C on Al's site in wurtzite AlN (P63mc) (charge -1, C relaxed off the site) was studied in PBEsol, where its distance from C to N (the 4th nearest N among the neighbors of C and of its starting site) equals 3.12 Å and its stretching force constant between C and N (the 4th nearest N among the neighbors of C and of its starting site) equals -0.3 eV/Å².